| Crystal | Space group | Case | Functional | Remark | DOS near EF (about ±0.4 eV) [states/eV per atom] |
|---|---|---|---|---|---|
| Mo₅W₃N₈ | #156 | - | PBEsol | doubtful: the average over energy may be far from the value at the Fermi level itself, and can even change the other way | 0.401 |
| NiRuHf₂ | #123 | - | PBEsol | - | 0.740 |
| Ti₃O₅ (trititanium pentaoxide) | #12 | -1% biaxial strain in the (100) plane | SCAN | doubtful | 0.378 |
| InAl₅N₄As₂ | #8 | - | PBEsol | - | 0.049 |